DFT results

Q: What does r²SCAN + SOC give for HfAt2O7 (space group No. 63)?
A: The spin splitting of the valence band is 0.00 meV, the valence-band spin-splitting coefficient α is 0.00 eV Å, the magnitude of the conduction-band spin splitting is 0.00 meV and the coefficient α of the linear-in-k spin splitting in the conduction band is 0.00 eV Å.

Q: What does r2SCAN give for Y2Fe3Al (space group No. 194)?
A: The avg. Bader vol. (Y) is 15.8 Å³, the avg. Bader vol. (Fe) is 19.0 Å³ and the avg. Bader vol. (Al) is 16.9 Å³.

Task: estimate the r2SCAN result for FePdAl2 (space group No. 123).
Answer: total magnetic moment per atom 0.00 μB/atom

Task: estimate the r²SCAN+rVV10 result for C7H16N8O4S2 (space group No. 5).
Answer: m*_DOS (electrons) 6.3 mₑ, effective density of states for electrons at T = 300 K 4e+20 cm⁻³, energy separation to the next conduction band 0.10 eV, effective mass of holes 8.5 mₑ, effective hole mass for density of states calculations 7.4 mₑ and valence band effective density of states Nv at 300 K 5.1e+20 cm⁻³

Task: estimate the r2SCAN result for CaInGa (space group No. 12).
Answer: avg. Bader vol. (Ca) 15.3 Å³, avg. Bader vol. (In) 30.1 Å³ and avg. Bader vol. (Ga) 26.9 Å³

Q: What does r²SCAN+rVV10 shifted to the HSE06 gap give for Na2PbNpCl8 (space group No. 10)?
A: The static refractive index n(0) is 1.81, the electronic dielectric constant is 3.29, the refractive index n (λ = 589 nm) is 1.89, the long-wavelength birefringence is 0.088, the optical birefringence at 589 nm is 0.141 and the direct optical absorption onset E_onset at 1 μm⁻¹ is 2.21 eV.

Q: What does r2SCAN give for ordered Ni3In0.5Al0.5 (space group No. 123)?
A: The local magnetic moment on Al is -0.03 μB.

Q: What does r²SCAN+U give for LaTiSiO5 (space group No. 15)?
A: The avg. Bader vol. (La) is 18.0 Å³, the avg. Bader vol. (Ti) is 8.3 Å³, the avg. Bader vol. (Si) is 2.8 Å³ and the avg. Bader vol. (O) is 14.1 Å³.

Task: estimate the r2SCAN result for Ag4PbP10 (space group R3m).
Answer: E_hull 0.0 meV/atom, E_coh 3.28 eV per atom, volumetric mass density 4.95 g/cm3 and heat of formation with spin-orbit effects included -0.064 eV per atom

Task: estimate the r2SCAN result for Dy2Fe14Al3 (space group No. 166).
Answer: site-projected moment m(Dy), neglecting 4f moments -0.27 μB and site-projected moment m(Al), neglecting 4f moments -0.14 μB

Q: What does r2SCAN give for La2InGa2 (space group P4/mbm)?
A: The colour parameter L* is 81, the a* value is 1, the color parameter b* is 1 and the metric chroma C*ab is 2.

Q: What does r2SCAN give for PaCrAl (space group No. 12)?
A: The principal EFG component Vzz at the Cr site is 8.05 ×10²¹ V/m², the Cr-site field-gradient asymmetry parameter is 0.57, the unsigned quadrupole coupling constant (QCC) of Cr is 29.2 MHz, the highest-frequency Cr NQR line is 15.4 MHz, the principal EFG component Vzz at the Al site is 1.83 ×10²¹ V/m² and the Al-site field-gradient asymmetry parameter is 0.72.